Computed values

When rhombohedral BiO₃Ti (R3m, No. 160) is calculated with GGA-PBEsol, the density is 8.156 g/cm³, the mean distance to the nearest neighbour is 2.035 Å, the lattice constant a is 5.584 Å, the lattice constant c is 6.895 Å and the mean distance from the Ti site to its 6 nearest neighbours is 1.985 Å.

When cubic In₂LiRu (Fm3̄m, No. 225) ((110) biaxial strain, ε = +1.5%) is calculated with GGA-PBE, the density of states within about 0.2 eV of the Fermi level is 0.535 states/eV per atom, the mean Fermi velocity is 6.052 10⁵ m/s, the energy relative to the unstrained cell is 4.713 meV/atom and the mean in-plane stress, positive in tension is 2.611 GPa.

When monoclinic Al₃Ga₂N₈Y₃ (Cm, No. 8) is calculated with PET-OMAD-S (machine-learned potential), the volume is 10.9 Å³ per atom.

When GeTiO4 (Cmmm) is calculated with GGA-PBE, the bulk modulus is 211 GPa.